Computed values

1. Al(PO$_{3}$NH$_{3}$)(SO$_{4}$) (P3): r²SCAN+rVV10 D$_{calc}$ 2.55 g/cm³, E$_{hull}$ (compound itself excluded from the hull) 14 meV per atom, E$_{coh}$ 4.80 eV/atom
2. Sc$_{7}$Ta$_{8}$N$_{16}$ (R$\bar{3}$m): r2SCAN meta-GGA D$_{calc}$ 9.58 g/cm³, E$_{hull}$ (compound itself excluded from the hull) 126 meV per atom, E$_{coh}$ 7.11 eV/atom, electronic density of states at the Fermi level N(E$_{F}$) 0.35 per eV per atom
3. Bi$_{3}$O$_{4}$(NO$_{3}$)$_{2}$ (P2): optB86b-vdW D$_{calc}$ 6.96 g/cm³, E$_{hull}$ (compound itself excluded from the hull) 26 meV per atom
4. Ba4Mo3O12(SeO3) (P1): r2SCAN meta-GGA D$_{calc}$ 4.81 g/cm³, E$_{hull}$ (compound itself excluded from the hull) 29 meV per atom, E$_{coh}$ 5.63 eV/atom
5. Ba$_{3}$Sr$_{2}$BiCuTi$_{5}$O$_{18}$ (P3m1): r2SCAN meta-GGA D$_{calc}$ 6.10 g/cm³, E$_{coh}$ 5.99 eV/atom
6. Mn$_{5}$Pd$_{2}$ (Immm): r2SCAN meta-GGA D$_{calc}$ 7.84 g/cm³, E$_{hull}$ (compound itself excluded from the hull) 5 meV per atom, E$_{coh}$ 3.78 eV/atom, electronic density of states at the Fermi level N(E$_{F}$) 0.57 per eV per atom
7. Ag8Ru8O27 (P1): r2SCAN meta-GGA D$_{calc}$ 6.91 g/cm³, E$_{hull}$ (compound itself excluded from the hull) 15 meV per atom, E$_{coh}$ 4.23 eV/atom, electronic density of states at the Fermi level N(E$_{F}$) 0.29 per eV per atom
8. α-GaO(OH): vdW-DF3-opt2 D$_{calc}$ 5.11 g/cm³, E$_{hull}$ (compound itself excluded from the hull) -17 meV per atom; vs measured: density = 5.23 g/cm³ (orthorhombic, 298 K)
9. CuAgAl (P4/nmm): r2SCAN meta-GGA D$_{calc}$ 7.51 g/cm³, E$_{hull}$ (compound itself excluded from the hull) 108 meV per atom, E$_{coh}$ 3.51 eV/atom, electronic density of states at the Fermi level N(E$_{F}$) 0.25 per eV per atom
10. monoclinic perovskite BiScO$_{3}$: r2SCAN meta-GGA D$_{calc}$ 7.28 g/cm³, E$_{hull}$ (compound itself excluded from the hull) 25 meV per atom, E$_{coh}$ 5.51 eV/atom
11. Lu$_{2}$HfSnS$_{6}$ (R3): r²SCAN+rVV10 D$_{calc}$ 5.94 g/cm³, E$_{hull}$ (compound itself excluded from the hull) 69 meV per atom, E$_{coh}$ 5.53 eV/atom
12. CsZr3CoP2S2 (P21/m): r2SCAN meta-GGA D$_{calc}$ 5.37 g/cm³, E$_{hull}$ (compound itself excluded from the hull) 103 meV per atom, E$_{coh}$ 5.33 eV/atom, electronic density of states at the Fermi level N(E$_{F}$) 0.47 per eV per atom
13. Co$_{2}$RhPt (P4/mmm): r2SCAN meta-GGA D$_{calc}$ 13.23 g/cm³, E$_{hull}$ (compound itself excluded from the hull) 26 meV per atom, E$_{coh}$ 5.19 eV/atom, electronic density of states at the Fermi level N(E$_{F}$) 0.72 per eV per atom
14. V$_{3}$(BO$_{3}$)$_{2}$ (Pnnm): r²SCAN+U D$_{calc}$ 4.10 g/cm³, E$_{hull}$ (compound itself excluded from the hull) 16 meV per atom
15. ordered Mg$_{2}$PI$_{0.5}$Br$_{0.5}$ (I$\bar{4}$): r²SCAN+rVV10 D$_{calc}$ 2.69 g/cm³, E$_{coh}$ 3.04 eV/atom
16. MgGaGeN$_{3}$ (Cm): r2SCAN meta-GGA D$_{calc}$ 4.97 g/cm³, E$_{hull}$ (compound itself excluded from the hull) 48 meV per atom, E$_{coh}$ 4.46 eV/atom